First-principles data

TiSi2 in P6222 (C40-type structure, fully relaxed shear deformation in the (0001)[-12-10] system) was studied in DFT (r2SCAN), where its strain perpendicular to the slip plane at a shear strain of 21% equals -0.6 % and its strain perpendicular to the slip plane at a shear strain of 24.5% equals -0.4 %.
Within DFT (r2SCAN), an ordered alloy formed by replacing 1 out of every 4 Ga atoms with Sc in GaN in P63mc (B4 (wurtzite) lattice, electrically neutral P3m1 cell of Ga3ScN4, layered ordering with all-Sc (0001) planes, [-12-10] shear deformation on (10-10), all other stresses held at zero) (remark: a metastable form, as the cell has a lower one with no load) is found to have a strain perpendicular to the slip plane at a shear strain of 1.4% of 0.0 %, a strain perpendicular to the slip plane at a shear strain of 3.5% of 0.1 %, a strain perpendicular to the slip plane at a shear strain of 7% of 0.5 %, a strain perpendicular to the slip plane at a shear strain of 10.5% of 0.9 %, a strain perpendicular to the slip plane at a shear strain of 14% of 1.6 % and a strain perpendicular to the slip plane at a shear strain of 17.5% of 2.3 %.
Within DFT (r2SCAN), TiN in Fm-3m (stretched equally in all directions within (110), thickness unconstrained) (remark: run without spin, though a magnetic state lies lower at the highest stress; past the first instability in r2SCAN) is found to have an ε_⊥ at biaxial strain ε_∥ = 8% of -3.8 %.
BAs in F-43m (sheared along [1-10] on (110), cell otherwise free to relax) was studied in DFT (r2SCAN), where its strain perpendicular to the slip plane at a shear strain of 42% equals -7.1 %, its strain perpendicular to the slip plane at a shear strain of 45.5% equals -8.3 % and its strain perpendicular to the slip plane at a shear strain of 49% equals -9.5 %.
Within DFT (r2SCAN), Ru in Fm-3m (sheared along [1-10] on (110), cell otherwise free to relax) is found to have a strain perpendicular to the slip plane at a shear strain of 1.4% of 0.0 %, a strain perpendicular to the slip plane at a shear strain of 3.5% of 0.0 %, a strain perpendicular to the slip plane at a shear strain of 7% of 0.0 % and a strain perpendicular to the slip plane at a shear strain of 10.5% of 0.1 %.